Calculated properties

[HSE06, corrected for spin-orbit coupling] LaAgSb2 (space group P4/nmm): formation energy per atom = -0.88 eV atom⁻¹